Q: What does harmonic transition-state theory on rev-vdW-DF2 give for the reaction RhCp(CO)2* → Rh(cyclo[CCHCHCHCH])(CO)2* + H* on Rh(211) precovered with 7.3 CO per nm² (1.78 nm² cell) (remark: this method missed its lab check on clean surfaces' barriers; the barrier may be too high, as the path starts above the reactants' lowest state; may be too fast, as any rise to the separated fragments isn't counted)?
A: The log10(k1/s⁻¹), forward step, T = 200 °C is 3.3, the log10(k1/s⁻¹), forward step, T = 300 °C is 5.1, the log10(k1/s⁻¹), forward step, T = 400 °C is 6.4 and the log10 of the reactive sticking coefficient at 300 °C, neglecting site blocking by the layer is 0.0.

Q: What does harmonic transition-state theory on r²SCAN+rVV10//rev-vdW-DF2 give for the reaction Al(CH3)2(Cp)* → Al(CH3)(Cp)* + CH3* on Al-terminated RuAl(100) (remark: the same calculation in rev-vdW-DF2 missed its lab check on barriers; an adsorbate's ring lies on the surface, and has nearly left its metal)?
A: The log10(k1/s⁻¹), forward step, T = 200 °C is 4.7, the log10(k1/s⁻¹), forward step, T = 300 °C is 6.2 and the log10(k1/s⁻¹), forward step, T = 400 °C is 7.2.

Q: What does harmonic transition-state theory on rev-vdW-DF2 give for the reaction TaH3Cp2* + H* → TaH2Cp2* + H2* on N-terminated ε-TaN(10-11) (remark: this method missed its lab check on barriers; an adsorbate's ring lies on the surface, and has nearly left its metal; the barrier may be far too high, as the path may not begin at the reactant's lowest pose; no saddle, and the path may rise further; a reactant or product has no intact minimum)?
A: The log₁₀(k1/s⁻¹), forward step, per site with θ = 1 for each adsorbed reactant, T = 200 °C is -16.6, the log₁₀(k1/s⁻¹), forward step, per site with θ = 1 for each adsorbed reactant, T = 300 °C is -11.1 and the log₁₀(k1/s⁻¹), forward step, per site with θ = 1 for each adsorbed reactant, T = 400 °C is -7.3.

Task: estimate the harmonic transition-state theory on rev-vdW-DF2 result for the reaction O2* → 2 O* on Ru(0001) precovered with 3.1 Me-amd per nm² (1.59 nm² cell, Me-amd: N,N'-dimethylacetamidinate) (remark: this method missed its lab check on clean surfaces' barriers).
Answer: log10(k1/s⁻¹), forward step, T = 200 °C 12.6, log10(k1/s⁻¹), forward step, T = 300 °C 12.7, log10(k1/s⁻¹), forward step, T = 400 °C 12.8 and log10 of the reverse rate coefficient in s⁻¹ per surface site at 300 °C, for unit coverages of the reacting species -17.2

Q: What does harmonic transition-state theory on optB88-vdW//rev-vdW-DF2 give for the dissociation of adsorbed NH3 into adsorbed NH2 and H on Mo(321) with 2.4 preadsorbed Cp ligands per nm² (surface cell area 1.67 nm²) (remark: the same calculation in rev-vdW-DF2 missed its lab check on clean surfaces' barriers; the layer has a lower arrangement that the search missed)?
A: The log10(k1/s⁻¹), forward step, T = 200 °C is 6.5, the log10(k1/s⁻¹), forward step, T = 300 °C is 7.6 and the log10(k1/s⁻¹), forward step, T = 400 °C is 8.3.

Q: What does harmonic transition-state theory on RPBE//rev-vdW-DF2 give for the reaction Cu(P(CH3)3)(acac)* → Cu(CH3C(O)CHC(CH2)O)(P(CH3)3)* + H* on Cu(111) (acac: acetylacetonate) (remark: the reactant is unbound in this method, so this means little)?
A: The log10(k1/s⁻¹), forward step, T = 200 °C is -1.0, the log10(k1/s⁻¹), forward step, T = 300 °C is 1.3 and the log10(k1/s⁻¹), forward step, T = 400 °C is 2.9.

Task: estimate the harmonic transition-state theory on RPBE//rev-vdW-DF2 result for the reaction O2* → 2 O* on Si-terminated HfSi(210) (axes b < c < a) (remark: it probably has a faster way to split; the saddle is mainly another motion than the bond's breaking).
Answer: log10(k1/s⁻¹), forward step, T = 200 °C 12.2, log10(k1/s⁻¹), forward step, T = 300 °C 12.2, log10(k1/s⁻¹), forward step, T = 400 °C 12.3, log10 of the reverse rate coefficient in s⁻¹ per surface site at 300 °C, for unit coverages of the reacting species -32.8 and common logarithm of the reaction probability per molecule striking the surface from the gas at 300 °C 0.0

Q: What does harmonic transition-state theory on rev-vdW-DF2 give for the reaction Al(N(CH3)2)2(acac)* → Al(N(CH3)2)(acac)* + N(CH3)2* on Al-terminated NiAl(100) (acac: acetylacetonate) (remark: this method missed its lab check on barriers)?
A: The log10(k1/s⁻¹), forward step, T = 200 °C is 7.3, the log10(k1/s⁻¹), forward step, T = 300 °C is 8.3, the log10(k1/s⁻¹), forward step, T = 400 °C is 9.1, the log10 of the reverse rate coefficient in s⁻¹ per surface site at 300 °C, for unit coverages of the reacting species is 5.0 and the common logarithm of the reaction probability per molecule striking the surface from the gas at 300 °C is 0.0.

Q: What does harmonic transition-state theory on r²SCAN+rVV10//rev-vdW-DF2 give for Ni(CH2CHCH2)2* scission to Ni(CH2CHCH2)(CH2CHCH)* + H* over Ni-terminated δ-phase Ni2Si (100) (lattice axes b < a < c) carrying 2.9 preadsorbed N(CH3)2 per nm² (surface cell area 1.05 nm²) (remark: the same calculation in rev-vdW-DF2 missed its lab check on clean surfaces' barriers; the layer rearranges into a higher form than its reference, and a lower one may exist; an adsorbed state may be short-lived; may be too fast, as any rise to the separated fragments isn't counted)?
A: The log10(k1/s⁻¹), forward step, T = 200 °C is 7.5, the log10(k1/s⁻¹), forward step, T = 300 °C is 8.4 and the log10(k1/s⁻¹), forward step, T = 400 °C is 9.0.

Task: estimate the harmonic transition-state theory on optB88-vdW//rev-vdW-DF2 result for the reaction Pt(cyclo[CH2CH2CHCHCH2CHCHCH])* → Pt* + cyclo[CH2CH2CHCHCH2CHCHCH]* on Pt(111) (remark: the same calculation in rev-vdW-DF2 missed its lab check on barriers; the saddle has no imaginary mode on a rigid slab; the barrier may be too low, as DFT didn't follow the whole path; the barrier may be far too high, as the path may not begin at the reactant's lowest pose; DFT didn't follow the whole path).
Answer: log10(k1/s⁻¹), forward step, T = 200 °C -1.6, log10(k1/s⁻¹), forward step, T = 300 °C 0.9, log10(k1/s⁻¹), forward step, T = 400 °C 2.7 and log10 of the reverse rate coefficient in s⁻¹ per surface site at 300 °C, for unit coverages of the reacting species 5.9

Task: estimate the harmonic transition-state theory on RPBE//rev-vdW-DF2 result for the reaction Ti(N(CH3)2)2Cl2* → Ti(N(CH3)2)Cl2* + N(CH3)2* on Si/Ti-terminated C54-TiSi2(131) (axes a < b < c) (remark: it probably has a faster way to split).
Answer: log10(k1/s⁻¹), forward step, T = 200 °C 8.0, log10(k1/s⁻¹), forward step, T = 300 °C 8.8, log10(k1/s⁻¹), forward step, T = 400 °C 9.4, log10 of the reverse rate coefficient in s⁻¹ per surface site at 300 °C, for unit coverages of the reacting species -5.6 and common logarithm of the reaction probability per molecule striking the surface from the gas at 300 °C -5.3

Q: What does harmonic transition-state theory on RPBE//rev-vdW-DF2 give for the surface step ZrF2* + H* → ZrF* + HF* on the Al-terminated (110) surface of D0_23 ZrAl3 (remark: the saddle is only one stage's, and another may be higher; DFT didn't follow the whole path)?
A: The log₁₀(k1/s⁻¹), forward step, per site with θ = 1 for each adsorbed reactant, T = 200 °C is -9.4, the log₁₀(k1/s⁻¹), forward step, per site with θ = 1 for each adsorbed reactant, T = 300 °C is -5.3, the log₁₀(k1/s⁻¹), forward step, per site with θ = 1 for each adsorbed reactant, T = 400 °C is -2.4 and the log10 of the reverse rate coefficient in s⁻¹ per surface site at 300 °C, for unit coverages of the reacting species is 10.2.

Q: What does harmonic transition-state theory on rev-vdW-DF2 give for the elementary step AlI3* → AlI2* + I* on the Al/Sc-terminated Al3Sc(111) surface precovered by 2.5 Me-amd nm⁻² (2.03 nm² cell, Me-amd: N,N'-dimethylacetamidinate) (remark: this method missed its lab check on clean surfaces' barriers; an adsorbed state may be short-lived; it may split as it lands; may be too fast, as any rise to the separated fragments isn't counted)?
A: The log10(k1/s⁻¹), forward step, T = 200 °C is 10.9, the log10(k1/s⁻¹), forward step, T = 300 °C is 11.2 and the log10(k1/s⁻¹), forward step, T = 400 °C is 11.4.

Task: estimate the harmonic transition-state theory on rev-vdW-DF2 result for the elementary step CH2NCH2* → CH2NCH* + H* on the Al/Cu-terminated η2-CuAl(001) surface, with cell axes ordered b < c < a (remark: this method missed its lab check on barriers; only an estimate, as no saddle converged).
Answer: log10(k1/s⁻¹), forward step, T = 200 °C 4.1, log10(k1/s⁻¹), forward step, T = 300 °C 5.7, log10(k1/s⁻¹), forward step, T = 400 °C 6.8 and log10 of the reverse rate coefficient in s⁻¹ per surface site at 300 °C, for unit coverages of the reacting species 9.1

Q: What does harmonic transition-state theory on rev-vdW-DF2 give for the reaction Ni(CH3CH(CH2)NC(CH3)NCH(CH3)CH3)(iPr-amd)* → Ni(iPr-amd)* + CH3CH(CH2)NC(CH3)NCH(CH3)CH3* on Ni/Si-terminated NiSi(010) (axes b < a < c) (iPr-amd: N,N'-diisopropylacetamidinate) (remark: this method missed its lab check on barriers; the surface itself rearranges; no saddle, as the path falls straight to the products)?
A: The log10(k1/s⁻¹), forward step, T = 200 °C is 12.1, the log10(k1/s⁻¹), forward step, T = 300 °C is 12.2 and the log10(k1/s⁻¹), forward step, T = 400 °C is 12.2.

Q: What does harmonic transition-state theory on RPBE//rev-vdW-DF2 give for MoF6* dissociation into MoF5* and F* on the Si-terminated (112) surface of tetragonal MoSi2 with 7.3 preadsorbed H atoms per nm² (surface cell area 1.24 nm²) (remark: the layer rearranges into a higher form than its reference, and a lower one may exist; a ligand has nearly left the adsorbed molecule; the surface itself rearranges; the saddle is mainly another motion than the bond's breaking; may be too fast, as any rise to the separated fragments isn't counted)?
A: The log10(k1/s⁻¹), forward step, T = 200 °C is 7.4, the log10(k1/s⁻¹), forward step, T = 300 °C is 8.3 and the log10(k1/s⁻¹), forward step, T = 400 °C is 8.9.

Q: What does harmonic transition-state theory on rev-vdW-DF2 give for the reaction Al(C2H5)* → Al* + C2H5* on Al-terminated Al3Ti(110) precovered with 10.7 C per nm² (surface cell area 1.4 nm²) (remark: this method missed its lab check on clean surfaces' barriers; the surface itself rearranges; the layer has a lower arrangement that the search missed; may include a further rebuilding of the surface)?
A: The log10(k1/s⁻¹), forward step, T = 200 °C is 4.7, the log10(k1/s⁻¹), forward step, T = 300 °C is 6.0 and the log10(k1/s⁻¹), forward step, T = 400 °C is 7.0.

Task: estimate the harmonic transition-state theory on RPBE//rev-vdW-DF2 result for the reaction TiCpCl3* + SiI3* → TiCpCl2* + SiClI3* on Si-terminated TiSi(210) (axes b < c < a) (remark: an adsorbate has partly split; a lower path, on which other bonds change too, may exist; a much lower path may exist; further bonds break past the saddle).
Answer: log₁₀(k1/s⁻¹), forward step, per site with θ = 1 for each adsorbed reactant, T = 200 °C 0.5

Task: estimate the harmonic transition-state theory on optB88-vdW//rev-vdW-DF2 result for the reaction CHC* → CH* + C* on Sc/Si-terminated ScSi(010) (axes c < a < b) (remark: the same calculation in rev-vdW-DF2 missed its lab check on barriers).
Answer: log10(k1/s⁻¹), forward step, T = 200 °C -4.7, log10(k1/s⁻¹), forward step, T = 300 °C -1.6, log10(k1/s⁻¹), forward step, T = 400 °C 0.6 and log10 of the reverse rate coefficient in s⁻¹ per surface site at 300 °C, for unit coverages of the reacting species 3.9

Q: What does harmonic transition-state theory on rev-vdW-DF2 give for the decomposition of chemisorbed or physisorbed CH3CHC to surface-bound CH2CHC and H on Si/Ti-terminated Ti5Si3(0001) (remark: this method missed its lab check on barriers; the program warned about an electronic state; the barrier may be too low, as DFT didn't follow the whole path)?
A: The log10(k1/s⁻¹), forward step, T = 200 °C is 7.5, the log10(k1/s⁻¹), forward step, T = 300 °C is 8.5, the log10(k1/s⁻¹), forward step, T = 400 °C is 9.2 and the log10 of the reverse rate coefficient in s⁻¹ per surface site at 300 °C, for unit coverages of the reacting species is -0.6.

Task: estimate the harmonic transition-state theory on rev-vdW-DF2 result for the splitting of surface-bound AlF3 into adsorbed AlF2 and one fluorine adatom on the aluminum-terminated (110) face of Al3Ta precovered with 8.6 carbon atoms per square nanometer (surface cell area 1.4 nm²) (remark: this method missed its lab check on clean surfaces' barriers; the surface itself rearranges; the layer rearranges into a lower form than its reference; the layer has a lower arrangement that the search missed; counts from the reactant's rearranged layer; the top may be too high, as its layer is in a higher form than the reactant's; may include a further rebuilding of the surface).
Answer: log10(k1/s⁻¹), forward step, T = 200 °C 8.2, log10(k1/s⁻¹), forward step, T = 300 °C 9.1 and log10(k1/s⁻¹), forward step, T = 400 °C 9.8

Q: What does harmonic transition-state theory on optB88-vdW//rev-vdW-DF2 give for the reaction Rh(CH2CHCH2)(CO)2* → Rh(CH2CHCH)(CO)2* + H* on Si-terminated MnP-type RhSi(011) (axes b < a < c) precovered with 3.8 N(CH3)2 per nm² (1.58 nm² cell) (remark: the same calculation in rev-vdW-DF2 missed its lab check on clean surfaces' barriers; may be too fast, as any rise to the separated fragments isn't counted)?
A: The log10(k1/s⁻¹), forward step, T = 200 °C is -4.2, the log10(k1/s⁻¹), forward step, T = 300 °C is -1.0, the log10(k1/s⁻¹), forward step, T = 400 °C is 1.2 and the log10 of the reactive sticking coefficient at 300 °C, neglecting site blocking by the layer is -3.5.

Task: estimate the harmonic transition-state theory on r²SCAN+rVV10//rev-vdW-DF2 result for the reaction Mo(C6H6)2(NH3)* → Mo(C6H6)(NH3)* + C6H6* on Mo/N-terminated β-Mo2N(001) (remark: the same calculation in rev-vdW-DF2 missed its lab check on barriers; an adsorbate's ring lies on the surface, and has nearly left its metal).
Answer: log10(k1/s⁻¹), forward step, T = 200 °C 6.4, log10(k1/s⁻¹), forward step, T = 300 °C 7.7 and log10(k1/s⁻¹), forward step, T = 400 °C 8.7

Q: What does harmonic transition-state theory on optB88-vdW//rev-vdW-DF2 give for SiCl4* dissociation to SiCl3* + Cl* on the (10-12) face of Si-terminated TaSi2 carrying 6.5 CH3 per nm² (surface cell area 1.53 nm²) (remark: the same calculation in rev-vdW-DF2 missed its lab check on clean surfaces' barriers; the surface itself rearranges; the barrier may be too low, as DFT didn't follow the whole path; may be too fast, as any rise to the separated fragments isn't counted)?
A: The log10(k1/s⁻¹), forward step, T = 200 °C is 6.3, the log10(k1/s⁻¹), forward step, T = 300 °C is 7.5, the log10(k1/s⁻¹), forward step, T = 400 °C is 8.4 and the log10 of the reactive sticking coefficient at 300 °C, neglecting site blocking by the layer is -4.3.

Q: What does harmonic transition-state theory on rev-vdW-DF2 give for the reaction Al(C2H5)2(EtCp)* → Al(C2H5)2* + (EtCp)* on Al-terminated Ni2Al3(10-11) (remark: this method missed its lab check on barriers; an adsorbate's ring lies on the surface, and has nearly left its metal)?
A: The log10(k1/s⁻¹), forward step, T = 200 °C is 12.8, the log10(k1/s⁻¹), forward step, T = 300 °C is 12.8 and the log10(k1/s⁻¹), forward step, T = 400 °C is 12.8.

Q: What does harmonic transition-state theory on rev-vdW-DF2 give for the reaction Ti(NH3)CpCl* → Ti(NH2)CpCl* + H* on N/Ti-terminated TiN(100) (remark: this method missed its lab check on barriers)?
A: The log10(k1/s⁻¹), forward step, T = 200 °C is 9.5, the log10(k1/s⁻¹), forward step, T = 300 °C is 10.0, the log10(k1/s⁻¹), forward step, T = 400 °C is 10.4 and the log10 of the reverse rate coefficient in s⁻¹ per surface site at 300 °C, for unit coverages of the reacting species is 3.5.

Task: estimate the harmonic transition-state theory on optB88-vdW//rev-vdW-DF2 result for the reaction Al(C2H5)3* → Al(C2H5)2* + C2H5* on Al-terminated γ-TiAl(110) precovered with 17.5 Al per nm² (surface cell area 1.37 nm²) (remark: the same calculation in rev-vdW-DF2 missed its lab check on clean surfaces' barriers; no saddle was found on the path; may be too fast, as any rise to the separated fragments isn't counted).
Answer: log10(k1/s⁻¹), forward step, T = 200 °C 11.8, log10(k1/s⁻¹), forward step, T = 300 °C 12.1, log10(k1/s⁻¹), forward step, T = 400 °C 12.2 and common logarithm of the reaction probability per molecule striking the surface from the gas at 300 °C 0.0

Task: estimate the harmonic transition-state theory on optB88-vdW//rev-vdW-DF2 result for the reaction H2* → 2 H* on Al/Ir-terminated IrAl(110) precovered with 8.8 Cl per nm² (1.02 nm² cell) (remark: the same calculation in rev-vdW-DF2 missed its lab check on clean surfaces' barriers; the barrier may be too low, as DFT didn't follow the whole path).
Answer: log10(k1/s⁻¹), forward step, T = 200 °C -9.0, log10(k1/s⁻¹), forward step, T = 300 °C -5.8, log10(k1/s⁻¹), forward step, T = 400 °C -3.6 and log10 of the reactive sticking coefficient at 300 °C, neglecting site blocking by the layer -17.2

Q: What does harmonic transition-state theory on optB88-vdW//rev-vdW-DF2 give for the reaction Cu(Me-amd)* → Cu* + Me-amd* on Al-terminated θ-CuAl2(001) precovered with 2.2 Me-amd per nm² (1.83 nm² cell, Me-amd: N,N'-dimethylacetamidinate) (remark: the same calculation in rev-vdW-DF2 missed its lab check on clean surfaces' barriers; the surface itself rearranges; it may split as it lands; the layer has a lower arrangement that the search missed; the saddle has no imaginary mode on a rigid slab; may be too fast, as any rise to the separated fragments isn't counted)?
A: The log10(k1/s⁻¹), forward step, T = 200 °C is 12.4, the log10(k1/s⁻¹), forward step, T = 300 °C is 12.5 and the log10(k1/s⁻¹), forward step, T = 400 °C is 12.5.

Task: estimate the harmonic transition-state theory on optB88-vdW//rev-vdW-DF2 result for the reaction N2O* → NO* + N* on Ir(111) precovered with 1.9 (EtCp) per nm² (1.61 nm² cell) (remark: the same calculation in rev-vdW-DF2 missed its lab check on clean surfaces' barriers).
Answer: log10(k1/s⁻¹), forward step, T = 200 °C 6.6, log10(k1/s⁻¹), forward step, T = 300 °C 7.8, log10(k1/s⁻¹), forward step, T = 400 °C 8.7 and log10 of the reactive sticking coefficient at 300 °C, neglecting site blocking by the layer -0.9

Task: estimate the harmonic transition-state theory on optB88-vdW//rev-vdW-DF2 result for the reaction HfCp(NH)Cl2* + H* → HfCp(NH)Cl* + HCl* on Hf/N-terminated HfN(100) (remark: the same calculation in rev-vdW-DF2 missed its lab check on barriers; the surface itself rearranges; freeing the products takes more than this barrier; only an estimate, as no saddle converged; a reactant or product has no intact minimum).
Answer: log₁₀(k1/s⁻¹), forward step, per site with θ = 1 for each adsorbed reactant, T = 200 °C -10.3, log₁₀(k1/s⁻¹), forward step, per site with θ = 1 for each adsorbed reactant, T = 300 °C -6.3 and log₁₀(k1/s⁻¹), forward step, per site with θ = 1 for each adsorbed reactant, T = 400 °C -3.5

Q: What does harmonic transition-state theory on RPBE//rev-vdW-DF2 give for the reaction SiF3I* → SiF3* + I* on Si-terminated Mo5Si3(110) (remark: the reactant is unbound in this method, so this means little)?
A: The log10(k1/s⁻¹), forward step, T = 200 °C is 9.7, the log10(k1/s⁻¹), forward step, T = 300 °C is 10.2 and the log10(k1/s⁻¹), forward step, T = 400 °C is 10.5.